Simulation summary

Q: What does PBEsol, Reuss's bound at 300 K give for DyCd₂In [P4/mmm, tetragonal]?
A: The PBEsol Reuss bulk modulus K_R at room temperature is 61.9 GPa.

Q: What does PBEsol, Reuss's bound at 300 K give for AgZn₇ [Fm-3m, cubic]?
A: The PBEsol Reuss bulk modulus K_R at room temperature is 82 GPa.

Task: estimate the PBEsol, Reuss's bound at 300 K result for NdAlSi [I4₁md, tetragonal].
Answer: PBEsol Reuss bulk modulus K_R at room temperature 86 GPa

Q: What does PBEsol, Reuss's bound at 300 K give for Ni₃Ga₄Al₃ [Im-3m, cubic]?
A: The PBEsol Reuss bulk modulus K_R at room temperature is 115.6 GPa.

Q: What does PBEsol, Reuss's bound at 300 K give for RbB6 [Pm-3m]?
A: The PBEsol Reuss bulk modulus K_R at room temperature is 132 GPa.

Q: What does PBEsol, Reuss's bound at 300 K give for Cu₂Si₃P₅ [Imm2, orthorhombic]?
A: The PBEsol Reuss bulk modulus K_R at room temperature is 101.1 GPa.

Task: estimate the PBEsol, Reuss's bound at 300 K result for Ti₃Tc₂Si₃C [P6₃/mcm, hexagonal].
Answer: PBEsol Reuss bulk modulus K_R at room temperature 206.8 GPa

Task: estimate the PBEsol, Reuss's bound at 300 K result for Ca5Pd6Ge6 [Im-3m].
Answer: PBEsol Reuss bulk modulus K_R at room temperature 76.5 GPa

Q: What does PBEsol, Reuss's bound at 300 K give for SrB₂C₆ [P6/mmm, hexagonal]?
A: The PBEsol Reuss bulk modulus K_R at room temperature is 97.3 GPa.

Task: estimate the PBEsol, Reuss's bound at 300 K result for PdAg₅CdIn [P4/mmm, tetragonal].
Answer: PBEsol Reuss bulk modulus K_R at room temperature 108 GPa

Q: What does PBEsol, Reuss's bound at 300 K give for LaOsPO [P4/nmm, tetragonal]?
A: The PBEsol Reuss bulk modulus K_R at room temperature is 111 GPa.

Q: What does PBEsol, Reuss's bound at 300 K give for YPtSb [P6₃mc, hexagonal]?
A: The PBEsol Reuss bulk modulus K_R at room temperature is 97.6 GPa.

Task: estimate the PBEsol, Reuss's bound at 300 K result for CeRuC₂ [Cmcm, orthorhombic].
Answer: PBEsol Reuss bulk modulus K_R at room temperature 174 GPa

Q: What does PBEsol, Reuss's bound at 300 K give for orthorhombic Ag₃Sn?
A: The PBEsol Reuss bulk modulus K_R at room temperature is 91 GPa.

Q: What does PBEsol, Reuss's bound at 300 K give for Yb₂TlPb₂ [Cmmm, orthorhombic]?
A: The PBEsol Reuss bulk modulus K_R at room temperature is 40.6 GPa.

Task: estimate the PBEsol, Reuss's bound at 300 K result for Ni2H3 [P-3m1].
Answer: PBEsol Reuss bulk modulus K_R at room temperature 166 GPa

Q: What does PBEsol, Reuss's bound at 300 K give for PaBO₄ [I4₁/amd, tetragonal]?
A: The PBEsol Reuss bulk modulus K_R at room temperature is 204 GPa.

Q: What does PBEsol, Reuss's bound at 300 K give for Nb3SnH [Ama2]?
A: The PBEsol Reuss bulk modulus K_R at room temperature is 172 GPa.

Q: What does PBEsol, Reuss's bound at 300 K give for HoPd₂Ge₂ [P4/nmm, tetragonal]?
A: The PBEsol Reuss bulk modulus K_R at room temperature is 121.4 GPa.

Task: estimate the PBEsol, Reuss's bound at 300 K result for SrCdBiH [P-3m1, trigonal].
Answer: PBEsol Reuss bulk modulus K_R at room temperature 32.7 GPa

Task: estimate the PBEsol, Reuss's bound at 300 K result for LuFe2B6 [Immm].
Answer: PBEsol Reuss bulk modulus K_R at room temperature 245.2 GPa

Task: estimate the PBEsol, Reuss's bound at 300 K result for BaHgSbH [P3m1].
Answer: PBEsol Reuss bulk modulus K_R at room temperature 36.5 GPa

Q: What does PBEsol, Reuss's bound at 300 K give for LiZr2S4 [Fd-3m]?
A: The PBEsol Reuss bulk modulus K_R at room temperature is 59.3 GPa.

Task: estimate the PBEsol, Reuss's bound at 300 K result for La2Hg2Cd12Zn3 [R-3m].
Answer: PBEsol Reuss bulk modulus K_R at room temperature 63.8 GPa

Q: What does PBEsol, Reuss's bound at 300 K give for LiLaI₂ [R-3m, rhombohedral]?
A: The PBEsol Reuss bulk modulus K_R at room temperature is 31 GPa.

Q: What does PBEsol, Reuss's bound at 300 K give for TaPdPt₂ [P2₁/m, monoclinic]?
A: The PBEsol Reuss bulk modulus K_R at room temperature is 267.7 GPa.

Task: estimate the PBEsol, Reuss's bound at 300 K result for YCuSi [P6₃/mmc, hexagonal].
Answer: PBEsol Reuss bulk modulus K_R at room temperature 94 GPa

Q: What does PBEsol, Reuss's bound at 300 K give for HfZr4C5 [I4/m]?
A: The PBEsol Reuss bulk modulus K_R at room temperature is 232.2 GPa.

Q: What does PBEsol, Reuss's bound at 300 K give for PaPtIn [F-43m, cubic]?
A: The PBEsol Reuss bulk modulus K_R at room temperature is 124.7 GPa.

Experimentally, LaRu4P12 (Im-3) has a bulk modulus of 172 GPa (filled skutterudite).
Task: estimate the PBEsol, Reuss's bound at 300 K result for LaRu₄P₁₂ [Im-3, cubic].
Answer: PBEsol Reuss bulk modulus K_R at room temperature 173.2 GPa

Task: estimate the PBEsol, Reuss's bound at 300 K result for BaOs₄Sb₁₂ skutterudite.
Answer: PBEsol Reuss bulk modulus K_R at room temperature 104.4 GPa

Q: What does PBEsol, Reuss's bound at 300 K give for LaMo₂Si₂B [P4/mmm, tetragonal]?
A: The PBEsol Reuss bulk modulus K_R at room temperature is 152.1 GPa.